r²SCAN gives TiRhCuAl (F-43m) an energy of formation of -0.68 eV/atom. rSCAN gives ZrTaFe2 (P4/mmm) (remark: doubtful: it includes the strain energy of another functional's geometry) an energy of formation of -0.05 eV/atom. r²SCAN predicts that InAl5P4Sb2 (P3m1) has an energy of formation of -0.45 eV/atom. GGA-PBEsol gives Y3InS6 (R3) an energy of formation of -1.71 eV/atom. HSE predicts that Ag2Te2S (C2/m) has an energy of formation of -0.01 eV/atom. r²SCAN predicts that Nb3As (Pm-3n) has an energy of formation of -0.44 eV/atom. r²SCAN gives Y3ZnGa3Ge2 (P-62m) an energy of formation of -0.69 eV/atom. MS1 predicts that AuAlTe2 (I-42d) has an energy of formation of -0.36 eV/atom. vdW-DF-cx predicts that V3Ag (Cmmm) has an energy of formation of 0.13 eV/atom. PET-OMAD-S (machine-learned potential) predicts that Zr4Al5B3 (P-6m2) has an energy of formation of -0.40 eV/atom. HSE predicts that Mg2PdNi (P4/mmm) (remark: doubtful: it includes the strain energy of another functional's geometry) has an energy of formation of -0.50 eV/atom. WC predicts that MgCu2Se2 (R-3m) (remark: doubtful: it includes the strain energy of another functional's geometry) has an energy of formation of -0.52 eV/atom. PET-OMAD-S (machine-learned potential) predicts that Cu2HgIn2SeS4 (Cm) has an energy of formation of -0.42 eV/atom. r²SCAN+D3(BJ) gives Mg3AsCl3 (Pm-3m) an energy of formation of -1.66 eV/atom. PET-MAD-S 1.6 (machine-learned potential) predicts that ZrV3N4 (I4/mmm) has an energy of formation of -1.28 eV/atom. r²SCAN gives NaTlCu2Te2 (P-3m1) an energy of formation of -0.41 eV/atom. r²SCAN+rVV10+SOC predicts that LiTlBr2 (Cmcm) has an energy of formation of -1.43 eV/atom. r²SCAN predicts that ScAgZn2 (Fm-3m) has an energy of formation of -0.29 eV/atom. PET-OMat-S+D3(BJ) (machine-learned potential) gives ZnBiI (Cmcm) an energy of formation of -0.30 eV/atom. r²SCAN+SOC gives Hf3As4 (I-43d) an energy of formation of -0.90 eV/atom. GGA-PBEsol gives Hf2GaC (P63/mmc) an energy of formation of -0.81 eV/atom. PET-OMat-S (machine-learned potential) predicts that ZrTiMn4 (F-43m) has an energy of formation of -0.26 eV/atom. DFT-LDA gives NaCaBi (F-43m) an energy of formation of -0.72 eV/atom. PET-OMAD-S (machine-learned potential) gives CuAgIn2S4 (I-4) an energy of formation of -0.47 eV/atom.